formula & method & shortest N–Mo bond length between adsorbate and surface [Å] & d_max(N-H) within the adsorbate [Å] & d_N–N of the adsorbed species [Å] \\
\hline
N2H4/Mo(321) & rev-vdW-DF2 & 2.28 & 1.04 & 1.47 \\